crystal & space group & system & functional & remark & result \\
\hline
ilmenite-type ZnMnO$_{3}$ & - & (10$\bar{1}$7) facet, top layer O, then ZnO and Mn & r2SCAN+U & - & magnetic moment within the atomic spheres of the uppermost Mn atoms 2.61 μ_B \\
Li2GeF6 & P42/mnm & As on Ge's site, in the growth that favours it most & r2SCAN with HSE06 band edges & further charges may be stable & E$_{form}$ at the VBM (q = +1) -4.07 eV; E$_{form}$ at the VBM (q = 0) 1.31 eV; E$_{form}$ at the VBM (q = -1) 6.59 eV \\